Simulation summary

r2SCAN predicts that H at the (3 -4 0)/(2 -11 10) Σ75 asymmetric GB (52.2°) of fcc Rh (lowest-energy solute arrangement identified, 3.69 per nm²) (remark: not checked against measurements) has a ΔE_seg averaged per solute atom, reference most stable site in bulk Rh (negative = bound) of -0.39 eV.